Calculated properties

| formula | space group | case | theory | remark | energy of the lowest plasmon for the best-conducting or the mean polarisation [eV] |
|---|---|---|---|---|---|
| Na4Bi2Te | I4/mmm, no. 139 | - | r²SCAN, for the best-conducting or the mean polarisation | - | 2.84 |
| CaPtSn | Pnma, no. 62 | - | r²SCAN+rVV10, for the best-conducting or the mean polarisation | above a zero of ε1 at 2.36 eV that is too damped to count | 13.11 |
| TaSiTe | P4/nmm, no. 129 | - | r²SCAN+rVV10, for the best-conducting or the mean polarisation | above a zero of ε1 at 1.33 eV that is too damped to count | 19.21 |
| Sr3SnN | Pm-3m, no. 221 | - | r²SCAN, for the best-conducting or the mean polarisation | - | 1.57 |
| Nb5Sb4 | I4/m | - | r²SCAN, for the best-conducting or the mean polarisation | - | 19.02 |
| NaPo6Te2 | R-3, no. 148 | - | r²SCAN, for the best-conducting or the mean polarisation | above a zero of ε1 at 0.68 eV that is too damped to count | 5.38 |
| ZrCu2Zn | Fm-3m | - | r²SCAN, for the best-conducting or the mean polarisation | - | 14.66 |
| CaCuGa3 | I4mm, no. 107 | - | r²SCAN, for the best-conducting or the mean polarisation | above a zero of ε1 at 1.58 eV that is too damped to count | 13.33 |
| ZrWRe2 | Fm-3m, no. 225 | - | r²SCAN, for the best-conducting or the mean polarisation | - | 15.24 |
| CaMgPb2 | P4/mmm, no. 123 | wavelength: 532, thickness: 10 | PBEsol, for the best-conducting or the mean polarisation | - | 11.69 |
| CaMg2 | P63/mmc, no. 194 | wavelength: 250, thickness: 10 | PBE, for the best-conducting or the mean polarisation | - | 9.68 |
| MgHgCd | P4mm, no. 99 | - | r²SCAN, for the best-conducting or the mean polarisation | - | 8.58 |
| Th2C | Fd-3m, no. 227 | - | r²SCAN, for the best-conducting or the mean polarisation | above a zero of ε1 at 2.89 eV that is too damped to count | 14.05 |
| Pt2ZnGa2Si | P-4m2, no. 115 | wavelength: 532, thickness: 10 | PBEsol, for the best-conducting or the mean polarisation | - | 15.71 |
| HfZrSiI2 | P3m1, no. 156 | - | r²SCAN+rVV10, for the best-conducting or the mean polarisation | - | 1.56 |
| CaTl2Pb | P4/mmm | wavelength: 532, thickness: 10 | PBEsol, for the best-conducting or the mean polarisation | - | 10.58 |